Computed values

Within HSE06+D3(BJ), TiZr₂S₃H₃I₃ (space group Cm, no. 8) (remark: without LO-TO splitting) is found to have a highest phonon wavenumber at q = 0 (without LO–TO splitting) of 1261 1/cm.
Within r2SCAN+D3(BJ), ZrTe (space group P4/nmm) (-2.4% biaxial strain in the (001) plane) is found to have a softest optical mode frequency at q = 0 (negative if unstable) of 75.24 1/cm.
Within PBEsol+D3(BJ), LiKO (space group Cmce, no. 64) (+2.25% shear, axes [100] and [010]) is found to have an average high-frequency dielectric constant of 3.095 and a zero-frequency electronic refractive index (directional average) of 1.759.
InNi₂Pt₃ (space group P4/mmm, no. 123) was studied in PET-OMat-S (machine-learned potential), where its single-crystal elastic constant C44 equals 77.53 GPa, its Poisson's ratio from the Hill-averaged bulk and shear moduli equals 0.401, its polycrystalline longitudinal elastic wave velocity v_l equals 3.946 km s⁻¹, its polycrystalline transverse sound velocity equals 1.603 km s⁻¹ and its Debye temperature Θ_D from the average sound velocity equals 220.3 K.
Within RPA@r2SCAN, Ni₂PdPtSi₂ (space group P4mm, no. 99) is found to have a formation enthalpy of -0.59 eV atom⁻¹.
Pd₂ScMg₂ (space group C2/m, no. 12) (uniaxial strain ε = -0.8% along [001]) was studied in r2SCAN meta-GGA, where its average DOS within approximately ±0.2 eV of the Fermi level equals 0.463 states/eV per atom, its energy relative to the unstrained structure equals 0.096 meV/atom and its uniaxial stress (+ tensile, − compressive) equals -0.160 GPa.
Cr₅Ti (space group C2/m, no. 12) was studied in WC, where its V/N equals 11.9 Å^3/atom.
BaCaBiTaO6 (space group R3) was studied in DFT (PBEsol) (remark: doubtful), where its electron effective mass m* equals 1.00 m0.
Within DFT (PBEsol), Ta2Ti2GeSi (space group P4mm) is found to have a resistivity ρ at 300 K of 18.0 μΩ cm.
Within DFT (PBEsol), MgSr₂Sb₂ (space group Cmc2₁, no. 36) (uniaxial strain ε = -1.6% along [001]) (remark: without LO-TO splitting) is found to have a highest phonon wavenumber at q = 0 (without LO–TO splitting) of 253 1/cm.
ZnRh₂Sr (space group R3̄m, no. 166) was studied in optPBE-vdW, where its V/N equals 22.8 Å^3/atom.
AlGa₆P₃Sb₄ (space group R3m, no. 160) was studied in DFT-LDA (remark: doubtful: it includes the strain energy of another functional's geometry), where its formation enthalpy equals -0.19 eV atom⁻¹.
Within rev-vdW-DF2, As₅P₃ (space group P3m1, no. 156) (uniaxial strain ε = +3% along [112̄0]) is found to have an average DOS within approximately ±0.2 eV of the Fermi level of 0.159 states/eV per atom.
Within PET-MAD-S 1.6 (machine-learned potential), K3ZnF6 (space group P-1) is found to have a V/N of 16.2 Å^3/atom.
LiCdPTe4 (space group I-4) was studied in DFT (PBEsol), where its V/N equals 32.3 Å^3/atom.
ordered In₀.₅Al₀.₅N (space group Pmc2₁, no. 26) (-2.4% biaxial (010) strain at constant perpendicular cell length) was studied in r2SCAN meta-GGA, where its calculated VBM–CBM gap equals 1.99 eV. Experimentally, In0.5Al0.5N (alloy, wurtzite, P63mc) has an optical gap of 2.56 eV (film, sputtered on sapphire, degenerate n-type 10^20-10^21 cm-3, Burstein-Moss shifted).